## rhombohedral In5Ga2Sb3As4 (R3m, rhombohedral), -3.6% axial strain in the [0001] direction
BEEF-vdW results
strain-induced change in total energy: 9.607 meV per atom
σ_uniaxial (tensile > 0): -2.647 GPa

## orthorhombic selenious anhydride (Pmc21, orthorhombic), uniaxial ε_[010] = +3%, ε⊥ = 0
r2SCAN+D3(BJ) results
strain-induced change in total energy: 1.745 meV per atom
σ_uniaxial (tensile > 0): 1.243 GPa

## 8H-carborundum, ε_biax = +0.5% in the (0001) plane
PBEsol results
strain-induced change in total energy: 0.925 meV per atom
average in-plane stress (σxx + σyy)/2 (tensile > 0): 2.915 GPa

## post-perovskite magnesium metagermanate (Cmcm, orthorhombic), ε_biax = -1% in the (100) plane
rigid-ion Morse (force field) results
strain-induced change in total energy: 2.516 meV per atom
average in-plane stress (σxx + σyy)/2 (tensile > 0): -4.367 GPa